DFT results

Crystal; Symmetry; Case; Method; Remark; Result
4H-silicon carbide; -; Be dopant on a Si site, 4H polytype, charge -1, Cs symmetry, local vibrational mode: the 3rd highest of 3, mainly a stretch of C-Be, in a phonon gap; DFT (r2SCAN); -; "fraction of the mode's kinetic energy on a C atom 1.83 Å from the defect's Be atom 0.56; mode kinetic energy fraction on the defect Be 0.20; vibration angle of the defect's Be atom with respect to the c-axis 61 deg"
hydroxylated wurtzite ZnO(0001), with 5.6 bridging OH per nm²; -; "C atom (in C2H5; bonded to 3 H and C) of reacted AlEt3 (split into C4H10Al (on O) and C2H5 (on Zn)), coverage 0.92 per nm²"; HSE06 ΔSCF on r2SCAN+rVV10 geometries; "not checked against measurements; the slab has an unscreened polarization field; other products may be lower"; C 1s core-level shift with respect to C bound to 3 H and one C in gas-phase triethylaluminum -2.77 eV
a single Zr adatom at a B step (with a triangular microfacet) of Ru(0001); -; -; transition-state theory on r2SCAN+rVV10 with PBEsol's prefactor; "this method missed its lab check on barriers; the slab's magnetism may be an artefact"; "per-path rate constant for adatom hopping on the terrace at 25 °C 840000 s⁻¹; per-path rate constant for adatom hopping on the terrace at 100 °C 1.7e+07 s⁻¹; per-path rate constant for adatom hopping on the terrace at 250 °C 5.4e+08 s⁻¹; per-path rate constant for adatom hopping on the terrace at 400 °C 3.7e+09 s⁻¹"
non-crystalline In–Ga–Zn oxide with [In]:[Ga]:[Zn] = 2:1:2; -; "O atom (neighbours Ga at 1.85 Å (which has 4 O), Zn at 2.04 Å (4 O), In at 2.07 Å (5 O); 1.38 Å from the defect) at an O vacancy (charge +2; the missing O was bonded to 2 In and 1 Ga; nearest metals Ga at 2.0 Å, In at 2.4 Å, In at 2.4 Å, Zn at 3.1 Å and Ga at 3.3 Å)"; r2SCAN with half a core hole; "such values missed their lab check; a learned potential made the glass"; "O K-edge absorption onset shift relative to the same atom without the defect -0.15 eV; O K-edge XAS centroid shift vs. the same atom in the defect-free structure 0.56 eV"
monoclinic hafnium oxide; -; pair made of a Nb dopant on a Hf site and an O vacancy defect, charge state -2, total spin 1/2, O site with CN = 4 (avg. O–Hf 2.20 Å), point group ≈ C1; DD-PBE0 on HSE06 geometries; -; "total spin-up minus spin-down population of the Hf atoms 0.00 electrons; total spin-up minus spin-down population of the Nb atoms 0.80 electrons; total spin-up minus spin-down population of the O atoms 0.20 electrons"
excess nitrogen atom in a-W64B20N16; -; mean over sampled cells, zero-point vibrations neglected; PBEsol on rescaled r2SCAN geometries; "not checked against measurements; a site's energy may be too low, if the glass itself settled; a most stable site has a host atom moved to another place, and a lower one may have been missed; a cell of the glass isn't fully settled; a learned potential made the glass"; solution energy E_sol at the lowest-energy site (per atom, referenced to N2 gas) -1.46 eV
amorphous Ga-Zn oxide (Ga:Zn = 2:1); -; 96 O atoms, defect-free, quenched sample 4; DFT (r2SCAN); "not checked against measurements; a learned potential made the glass"; "average initial-state O 1s binding energy shift of the 4 atoms coordinated by 2 Ga, relative to the average over all O atoms -0.60 eV; site-averaged O 1s binding energy shift ΔEB without final-state effects for the 48 atoms with a first coordination shell of 2 Ga and 1 Zn, relative to the overall O average -0.05 eV; site-averaged O 1s binding energy shift ΔEB without final-state effects for the 4 atoms with a first coordination shell of 2 Ga and 2 Zn, relative to the overall O average 0.49 eV; average initial-state O 1s binding energy shift of the 21 atoms coordinated by 3 Ga, relative to the average over all O atoms 0.14 eV; site-averaged O 1s binding energy shift ΔEB without final-state effects for the 11 atoms with a first coordination shell of 1 Ga and 2 Zn, relative to the overall O average -0.42 eV; site-averaged O 1s binding energy shift ΔEB without final-state effects for the 5 atoms with a first coordination shell of 1 Ga and 3 Zn, relative to the overall O average 0.60 eV"
SiO2 on fully strained Si0.5Ge0.5(001) (a∥ = a_Si); -; Si dangling bond (backed by two Si and one Ge, a model of the Pb1 centre) near the interface, 1.0 Å into the Si0.5Ge0.5 from interface 1, total charge 0, reaction: Si• + HCl → Si-Cl + H; r2SCAN+rVV10 + transition-state theory with a kT/h prefactor; "one path at one site in one model; a route with other bond changes is lower; not checked against measurements"; "base-10 logarithm of the zero-point-corrected forward rate in s⁻¹ at 125 °C -5.0; base-10 logarithm of the zero-point-corrected forward rate in s⁻¹ at 400 °C 2.6; log10 kr (s⁻¹, ZPE-corrected, T = 125 °C) 9.1; log10 kr (s⁻¹, ZPE-corrected, T = 400 °C) 10.9"
luzonite-type Ga0.75Al0.25As; -; Zn interstitial defect, ordered phase of the alloy; r2SCAN with HSE06 band edges; "a further charge may be stable; a lower state may be missing; the guest may have taken a host atom's site"; lowest stable charge state q 0.00 e
ordered Hf0.5Zr0.5O2; #7; pair made of a La dopant on a Hf site and a Ti dopant on a Hf site, polar orthorhombic phase, Hf and Zr in alternate (001) planes, charge 0, spin 1/2, about C1 symmetry, nucleus: Zr with 7 O at 2.03 to 2.24 Å, 3.21 Å from the atom with the most spin; r2SCAN on HSE06 geometries; "not checked against measurements; a lower, rearranged state exists"; e²qQ/h (⁹¹Zr) -30.6 MHz
O diffusion along the coincidence interface of Rh(111) with N-terminated WC-type TaN(0001); -; 16:13 lattice match, 13.9° rotation, strains of 1.5% and 1.5% in TaN; DFT-PBEsol; "the same calculation in r2SCAN missed its lab check; an idealized interface"; ΔE for moving the solute from its most stable bulk Rh site to the segregation site (negative = downhill) -1.46 eV
non-crystalline In–Ga–Zn oxide with [In]:[Ga]:[Zn] = 3:1:1; -; "O atom (bonded to 2 In and 1 Zn; 3.89 Å from the defect) at an O vacancy holding two H (charge +2; as one H on metal and a hydroxyl; the missing O was bonded to 3 In and 1 Zn; nearest metals In at 2.1 Å, In at 2.2 Å, Zn at 2.7 Å, In at 2.7 Å and Zn at 2.9 Å)"; DFT (r2SCAN); "such values missed their lab check; a learned potential made the glass"; "¹⁷O NMR quadrupolar coupling parameter C_Q 5.94 MHz; EFG asymmetry parameter η 0.13"
adsorbate-free RuAl(110); -; ordered monolayer of the amine C8H19N (R-NH2 → RNH2*, R = octyl), Γ = 3.99 molecules nm⁻², 1/cell; BEEF-vdW on rev-vdW-DF2 geometries; "not checked against measurements; r2SCAN+rVV10's magnetism here may be an artefact"; "average reaction energy per adsorbate (uncoated surface and gas as reference, negative = favourable) -1.09 eV; bare-substrate work function 4.91 eV"
CH3OH* decomposition to CH3O* and H* on the (211) face of iridium carrying 1.6 acetylacetonate groups per square nanometer; -; 1.82 nm² cell, acac: acetylacetonate; RPBE//rev-vdW-DF2; "the layer has a lower arrangement that the search missed; the barrier may be too high, as the path starts above the reactants' lowest state; the search may have missed a lower arrangement of the layer"; "reaction barrier measured from the adsorbed reactant 0.58 eV; reverse reaction barrier with respect to separately adsorbed products 1.14 eV"
clean InAs(001)-β2(2×4); -; "reaction PH3(g) → PH2* + H* (dissociative adsorption; PH2 goes to the In atom and H to the As atom) at a threefold atom at the trench's edge and the dimer atom that it bears (bare In and bare As), 2.96 nm² cell"; transition-state theory on RPBE//r2SCAN+rVV10; r2SCAN+rVV10 missed its lab check on barriers; "log10 r (r in s⁻¹ per free site), from the gas phase at 1 Torr and 400 °C -4.9; log10 r (r in s⁻¹ per free site), from the gas phase at 1 Torr and 550 °C -3.4; log10 r (r in s⁻¹ per free site), from the gas phase at 1 Torr and 700 °C -2.4"
aluminum nitride; -; pair made of a Zn dopant on an Al site and a Zn dopant on an Al site, charge 0, spin 1, about Cs symmetry, nucleus: N with 3 Al at 1.85 to 1.89 Å and 1 Zn at 1.97 Å, 3.24 Å from the atom with the most spin, mean of 2 alike; hybrid DFT (HSE06); sensitive to the k-mesh; Np↑ − Np↓ in the atom's PAW sphere 0.043 electrons
hexagonal lanthanum oxide; -; pair made of a N dopant on an O site and a Zr dopant on a La site, charge +3, spin 1/2, on the O site with 4 La at a mean 2.39 Å, about C1 symmetry, nucleus: Zr with 5 O at 2.08 to 2.17 Å and 1 N at 2.25 Å, part of the defect, 2.25 Å from the atom with the most spin; DD-PBE0 on HSE06 geometries; the isotropic part lacks core polarization; anisotropic component (A∥ − A_iso)/2 of the ⁹¹Zr hyperfine tensor -1.73 MHz
amorphous gallium zinc oxide with an atomic Ga:Zn ratio of 1:2; -; "Zn atom (bonded to 4 O; 3.87 Å from the defect) at interstitial H (charge +1; as a hydroxyl; nearest metals Zn at 2.4 Å, Zn at 2.5 Å, Ga at 2.6 Å, Zn at 2.7 Å and Ga at 3.4 Å)"; LAK on r2SCAN geometries; "such values missed their lab check; a learned potential made the glass; includes a lasting rearrangement of the glass"; ⁶⁷Zn NQCC (C_Q) 32.3 MHz
dimolybdenum carbide; #60; vacancy-mediated migration of Li, replacing molybdenum, paired with a molybdenum vacancy, with a < c < b; optB86b-vdW on r2SCAN geometries; the same calculation in r2SCAN missed its lab check; activation energy of diffusion at a fixed vacancy concentration 2.59 eV
fully passivated Si(100)-2×1 with one NH2 on each dimer atom along one side of the row and one H on each along the other; -; "band of the C-H stretch of CH2 bonded to C and N (the higher in wavenumber of 2 such; 3 modes per cell) at the reacting site after the step N-H* + Hf(NEtMe)4 → N-Hf(NEtMe)3* + HNEtMe, 1.2 nm² per periodic cell"; rev-vdW-DF2; "not checked against measurements; the product may have lower forms"; per-cell infrared absorption intensity for light polarized normal to the surface 5.1 km/mol
Mo; Im-3m; step along [010] on the (100) surface, unreconstructed, one layer high, from the vicinal (901) surface with terraces 14.1 Å wide; RPBE on rescaled PBEsol geometries; "the same calculation in r2SCAN+rVV10 missed its lab check; not converged with the slab's thickness or the k-mesh"; "step energy per repeat unit along the edge -6 meV; step formation energy β per unit length -1.9 meV/Å"
the aqueous cleavage of the Ge-O bond of GeH(GeH3)2-OH (a cluster model of germanium) by water; -; 3 further explicit waters, in pure water, associative path; LC-ωPBE-D3(BJ)/SMD//B3LYP-D4; this method missed its lab check; "ΔG of the reactant complex vs. separated reactants (25 °C) 10.8 kJ mol⁻¹; free energy ΔG of the reaction intermediate referenced to infinitely separated reactants (adduct, 25 °C) 100.9 kJ mol⁻¹; G_rel of the product complex (25 °C, reference: infinitely separated reactants) 9.4 kJ mol⁻¹"
beta-gallium oxide; #12; pair made of a Be dopant on a Ga site and an In dopant on a Ga site, charge +1, spin 1, on the Ga site with 4 O at a mean 1.84 Å and the Ga site with 6 O at a mean 2.00 Å, about C1 symmetry, nucleus: O with 3 Ga at 1.87 to 2.00 Å, 4.55 Å from the atom with the most spin; r2SCAN on HSE06 geometries; in a test radical the isotropic part was over 25% off the all-electron value; "¹⁷O Fermi contact term -28.6 MHz; ¹⁷O dipolar hyperfine coupling T (A∥ = a_iso + 2T) -20.7 MHz"
gas-phase dissociative electron attachment e⁻ + NiF(iPr-amd) → NiF⁻ + iPr-amd; -; iPr-amd: N,N'-diisopropylacetamidinato; ωB97M-V//ωB97X-D3(BJ); "not checked against measurements; a ground state's spin is unsure; an electronic state is unsure"; thermochemical threshold Eth(0 K) 2.41 eV
antipolar orthorhombic (Pbca) ZrO2 co-doped with 6.25 cat.% Y and 6.25 cat.% V; -; zero external stress, random alloy modelled by one Zr28Y2V2O64 SQS; DFT (r2SCAN); not checked against measurements; ΔE vs. Pca2_1 17.4 meV per formula unit
silicon-rich a-SiN:H ([H] = 13 at.%, cell composition Si52N56H16); -; one H2 molecule, at the bottleneck in one periodic cell, closest contact 1.55 Å between H of the gas and H of the glass, opening centred 1.35 Å from the nearest atom of the undisturbed structure; rev-vdW-DF2 on r2SCAN+rVV10 geometries; "not checked against measurements; the glass is a bond-switching model; what the saddle joins is unconfirmed; a lower path may be missing; the top is approximate, as no saddle converged"; "gas permeation barrier, taken as the maximum insertion energy along the easiest path through the glass with respect to the free gas 2.07 eV; activation energy for diffusion, from the most stable site to the top of the easiest path through the glass 2.16 eV"
1L-SnS2 on polar 1L-CuBiP2S6; -; (√3×√3)R30° on (1×1), polar layer strained to fit, with SnS2 on its Cu-bearing face and its dipole pointing toward that face; rev-vdW-DF2; not checked against measurements; "vdW gap d_vdW (atomic plane to atomic plane) 3.020 Å; out-of-plane electrostatic potential difference Δφ, vacuum above minus below 0.228 V"
CH4 adsorbed on GaN(10-10), with one OH on each top Ga and one H on each top N; -; coverage 1.01 per nm², intact; HSE06-D3//r2SCAN+rVV10; not checked against measurements; adsorption energy (negative if bound) -0.20 eV
cleavage of the Hf-N bond by aqueous F⁻ in the Hf(OH)3-NH2 cluster model of an oxidized Hf nitride surface; -; 3 added explicit waters, c(etchant) = 1 mol/L, via initial addition of the new group to the metal; ωB97M-V/SMD//B3LYP-D4; "this method missed its lab check; includes the metal's uptake of water; the metal may hold too few waters"; "ΔG of the reactant complex vs. separated reactants (25 °C) -99.1 kJ mol⁻¹; G(TS1) − G(separated reactants) for Hf–F formation at 25 °C -70.4 kJ mol⁻¹; relative free energy of the pre-cleavage intermediate carrying a new non-aqua ligand on the metal (25 °C, sum of isolated reactants set to zero) -136.2 kJ mol⁻¹; ΔG‡(TS2) with respect to the separated reactants for Hf–N bond scission at 25 °C -90.3 kJ mol⁻¹; G_rel of the product complex (25 °C, reference: infinitely separated reactants) -119.3 kJ mol⁻¹"
alpha-cristobalite SiO2 (101) surface carrying 4.9 × 10¹⁴ single silanols/cm²; -; "band of the rock of CH3 bonded to Si (mixed with the antisymmetric Si-C stretch of CH3 bonded to Si; the 2nd highest in wavenumber of 3 such; 2 modes per cell) at the reacting site before the step O-SiMe3* + SiH(NMe2)3 → O-SiH(NMe2)2* + SiMe3(NMe2) (earlier: SiMe3(NMe2) binds at O-H and loses NMe2 as HNMe2), 1.6 nm² per periodic cell"; DFT-PBEsol; not checked against measurements; per-cell infrared absorption intensity for light polarized normal to the surface 0.1 km/mol
AlMo3; #223; Cr3Si prototype, fully relaxed shear in the (001)[110] slip system; RPBE; not checked against measurements; engineering shear strain γm corresponding to the stress maximum 31.5 %
titanium disilicide; #70; S randomly substituted for Si, 11.9 defects per 100 lattice sites, i.e. 18% of the Si sublattice; DFT-PBEsol; -; "calculated density 4.24 g/cm³; ΔV/V0 vs. the defect-free crystal with equal site count (uncertainty ≥ 0.5 percentage points) -0.1 %"